Simulation summary

Q: What does HSE06 give for LuAgS2 (I41md) (at 1.5 GPa)?
A: The CBM effective mass is 0.27 m_0.

Q: What does HSE06 give for BaSrYVO6 (I-4) (same cell size and shape as BaSrYTaO6) (remark: doubtful: two programs disagree under PBEsol)?
A: The CBM effective mass is 1.05 m_0.

Task: estimate the sX-LDA result for Ga2Se2S (R3m) (remark: doubtful: the cells may differ in a second way, such as a distortion that only some of them made, so their differences needn't come from the stated change).
Answer: CBM effective mass 0.13 m_0

Task: estimate the PBEsol result for mercury indium sulfide (I-4).
Answer: CBM effective mass 0.15 m_0

Q: What does r²SCAN+D3(BJ) give for ScO2 (C2/m) (+1.2% biaxial strain in the (001) plane)?
A: The CBM effective mass is 1.61 m_0.

Task: estimate the GLLB-SC result for ZnGaAlS4 (I-4) (at 1 GPa).
Answer: CBM effective mass 0.30 m_0

Task: estimate the TASK result for C6H22N2O6P2 (P21/c).
Answer: CBM effective mass 1.32 m_0

Task: estimate the HSE06+D3(BJ) result for C14H20MnN2S10 (P-1) (remark: doubtful).
Answer: CBM effective mass 3.34 m_0

Task: estimate the HSE06 result for Al5GaN5As (P1) (-2.4% biaxial strain in the (001) plane).
Answer: CBM effective mass 0.28 m_0

Q: What does PBEsol give for InAl3P2SbAs (Cm) (biaxially strained by +2% in the (100) plane)?
A: The CBM effective mass is 0.12 m_0.

Task: estimate the r2SCAN result for ZnMgSe2 (P1).
Answer: CBM effective mass 0.17 m_0

Task: estimate the PBEsol result for Ga5AlP4Sb2 (Pmm2) (remark: doubtful: the gap is so narrow that the bands may be inverted).
Answer: CBM effective mass 0.11 m_0

Task: estimate the r²SCAN+D3(BJ)-ATM result for Ge2H8NO2P (P21/c).
Answer: CBM effective mass 1.25 m_0

Task: estimate the PBEsol result for B5PAs3Sb (R3m) (biaxially strained by +1% in the (10-10) plane) (remark: doubtful: the gap is so narrow that the bands may be inverted).
Answer: CBM effective mass 0.32 m_0

Q: What does WC give for MgTe (F-43m) (at 1.5 GPa)?
A: The CBM effective mass is 0.17 m_0.

Q: What does LDA give for Pb3Hg2S4Se (I-4m2) (remark: doubtful)?
A: The CBM effective mass is 0.81 m_0.

Task: estimate the PBEsol result for In2Ga3Al2P7 (R3m) (ε_[1-100] = +1.5%, uniaxial) (remark: doubtful).
Answer: CBM effective mass 0.13 m_0

Task: estimate the r²SCAN+D3(BJ)-ATM result for C12H10Cl2HgN2O4 (P-1) (at 1 GPa) (remark: doubtful: the result may have an error that comes from the set-up or the analysis).
Answer: CBM effective mass 4.47 m_0

Task: estimate the LDA result for Mg8SeTe7 (Pmm2) (+4.5% uniaxial strain along [010], other dimensions held).
Answer: CBM effective mass 0.15 m_0

Task: estimate the PBEsol result for Cu2HgTiS4 (I-42m).
Answer: CBM effective mass 0.64 m_0

Q: What does mBJ give for Rb2InBiCl6 (R3)?
A: The CBM effective mass is 0.75 m_0.

Task: estimate the BEEF-vdW result for KHBr2 (I4/mcm).
Answer: CBM effective mass 0.38 m_0

Task: estimate the r2SCAN result for Ba5Bi4 (Cmce) (remark: doubtful: the gap is so narrow that the bands may be inverted).
Answer: CBM effective mass 0.56 m_0

Task: estimate the HSE06 result for zinc titanium nitride (P3m1).
Answer: CBM effective mass 1.66 m_0